First-principles data

* Cd2TeS (P-4m2): r2SCAN+rVV10 1D u_rms(Cd) at 0 K 0.048 Å, 1D u_rms(Te) at 0 K 0.042 Å, 1D u_rms(S) at 0 K 0.055 Å
* FeNiBaF7 (Cc): r2SCAN+U and HSE06 static relative permittivity 9